Simulation summary

Q: What does HSE06 give for SiGe [R-3m]?
A: The theoretical band gap is 0.9 eV.
Experiment gives Si0.5Ge0.5 (alloy, amorphous) an optical gap of 1.43 eV (film, hydrogenated a-Si,Ge:H, about 50 at.% Ge, magnetron sputtered, Tauc plot).